## AgNb3O8(011) in Ibam, terminated by O over O, from the bulk band edges
HSE06 results
IP: 8.37 eV

## AgZn2AlSe4 in I-42m, (001) surface, ending in half a plane of Zn over 2 Se, from the bulk band edges
HSE06 results
IP: 6.04 eV

## CuAu-I-type GaSb0.5As0.5(001), terminated by a half-occupied layer of Ga over Sb, from the bulk band edges
HSE06 results
IP: 4.57 eV

## Cs2GeCl6(110) in Fm-3m, terminated by 2 Cl over Cs2GeCl2, from the bulk band edges
r²SCAN+rVV10 results
IP: 7.38 eV

## titanite (CaTiSiO5) in C2/c, (100) face, terminated by O over O and CaTiSiO, from the bulk band edges
HSE06 results
IP: 8.16 eV

## Sr2GeSe2S2 in Ama2, (010) surface, ending in half a plane of Sr over S, from the bulk band edges
r²SCAN+rVV10 results
IP: 4.58 eV

## Na2VO(P2O7) in P21/c, (110) surface, ending in O over O and O, from the bulk band edges
r²SCAN+U results
IP: 7.19 eV

## perovskite CaTiO3(010) in Pnma, terminated by O over Ti, from the bulk band edges
HSE06 results
IP: 7.63 eV

## KPO2NH in R-3, (11-20) surface, ending in K over O, from the bulk band edges
r²SCAN results
IP: 6.04 eV

## half-Heusler TiCoSb(111) in F-43m, terminated by Sb over Co, from the bulk band edges
HSE06 results
IP: 5.12 eV

## TlSnPS4 in Pna21, (100) surface, ending in S over S and Tl, from the bulk band edges
HSE06 results
IP: 5.59 eV

## ordered Cd0.75Zn0.25Te(100) in P-43m, terminated by a half-occupied layer of Cd over 2 Te, from the bulk band edges
r²SCAN+rVV10 results
IP: 5.26 eV

## Ge3O4(110) in P4_2/mbc, terminated by Ge over O, from the bulk band edges
HSE06 results
IP: 5.19 eV

## ordered GeTe0.75Se0.25(10-1) in P2/c, terminated by Ge4Te3Se over Ge4Te3Se, from the bulk band edges
r²SCAN+rVV10 results
IP: 4.16 eV

## CaGa2O4(100) in Pna2_1, terminated by 3 O over CaO, from the bulk band edges
HSE06 results
IP: 7.48 eV

## monoclinic Li3TiF6(110), terminated by 3 F (out of 4 F) over 2 F, from the bulk band edges
r²SCAN+U results
IP: 4.84 eV

## Y2Se3(103) in Fddd, terminated by Y2Se3 over Y2Se3, from the bulk band edges
r²SCAN+rVV10 results
IP: 5.55 eV

## Y3NbO7(102) in P-1, terminated by O over O and O, from the bulk band edges
r²SCAN results
IP: 6.74 eV

## C24H24Cl6Cu2N4O8 in P-1, (001) surface, ending in H (out of CuO2H3) over C, N, H (out of CH), CCl, half a plane of H and N, from the bulk band edges
r²SCAN+rVV10 results
IP: 5.20 eV

## U(P2S6)2(110) in I4_1/a, terminated by a half-occupied layer of S over a half-occupied layer of S, S, P, P, S, S, S, U, S, S, S, P, P, S and 2 S, from the bulk band edges
r²SCAN+rVV10 results
IP: 6.10 eV

## CeHf7O16(100) in P-1, terminated by O over O and 2 O, from the bulk band edges
r²SCAN results
IP: 5.95 eV

## Li3RhH6(001) in Pnma, terminated by H over a half-occupied layer of Li and 2 H, from the bulk band edges
r²SCAN results
IP: 5.59 eV

## ordered GeTe0.5S0.5(10-1) in P2_1/m, terminated by Ge over Te, from the bulk band edges
HSE06 results
IP: 4.63 eV

## Zn5TeSe4 in R3m, (01-120) surface, ending in Zn5TeSe4 over Zn5TeSe4, from the bulk band edges
r²SCAN results
IP: 5.13 eV